First-principles data

| Formula | System | Functional | Remark | r(N-Zr) at the TS, bond formed [angstrom] | r(Si-F) at the TS, bond formed [angstrom] | r(Si-N) at the TS, bond broken [angstrom] | r(F-Zr) at the TS, bond broken [angstrom] | Lower bound on the imaginary frequency of the transition state [cm-1] |
|---|---|---|---|---|---|---|---|---|
| fluorinated monoclinic ZrO2(-111), with 18.0 F per nm² | ligand transfer F* + Si(CH3)3(NMe2) → NMe2* + SiF(CH3)3, which hands NMe2 to a top Zr atom (originally bonded to 5 F and 3 O), 1.33 nm² cell | r2SCAN+rVV10 | the starting site has a lower form; the surface is metastable, as it has a lower form | 2.22 | 1.85 | 2.24 | 2.12 | 128 |